Computed values

compound; system; theory; reverse activation barrier from the separately adsorbed products [eV]
CH3CH2OH* → CH3CH2O* + H* on Ru(0001) precovered with 1.3 dmpd nm⁻²; 1.59 nm² cell, dmpd: 2,4-dimethylpentadienyl; RPBE//rev-vdW-DF2; 1.10